Simulation summary

crystal, space group, case, functional, work function Φ [eV]
(001) TaVSi surface, "Pnma, no. 62", 3.9 Å slab, HSE12s, 4.5
LaIrSn3, -, "film, in (100) orientation,, thickness ≈ 10 Å, indices referred to the ordered cell, Ge substituted for the outermost Sn", DFT-PBEsol, 4.0